Simulation summary

Task: estimate the SevenNet-0 (machine-learned potential) result for Al<sub>6</sub>P<sub>5</sub>As in R3.
Answer: energy of formation -0.62 eV per atom

Task: estimate the PET-OMAD-S (machine-learned potential) result for BaAlSi in P-6m2 (-1.5% (0001) biaxial strain).
Answer: lowest optical phonon at the zone centre (negative if imaginary) 97.65 cm⁻¹

Task: estimate the PBEsol result for orthorhombic gadolinium scandate (+0.8% uniaxial deformation along [010]).
Answer: mean electron mass 3.51 electron masses

Q: What does r2SCAN give for TiNb<sub>2</sub>N<sub>3</sub> in C2/m (Immm ordering)?
A: The volume is 10.3 Å³ per atom.

Q: What does PBE+D3 give for InAl2PAs2 in Cm?
A: The volume is 24.0 Å³ per atom.

Q: What does revPBE give for SnSiO3 in Pm-3m?
A: The elastic constant C44 is 203.3 GPa, the Poisson's ratio (Hill average) is 0.253, the longitudinal speed of sound in a polycrystal is 7.632 km/s, the transverse speed of sound in a polycrystal is 4.390 km/s and the elastic Debye temperature is 664.0 K.

Task: estimate the rSCAN result for SrLi<sub>4</sub>CTe in R3m (under an applied pressure of 6 GPa).
Answer: volume 15.8 Å³ per atom

Q: What does PBEsol give for a two-dimensional crystal of phosphorus (+0.8% uniaxial strain along the shortest lattice vector)?
A: The ionization potential is 4.91 eV.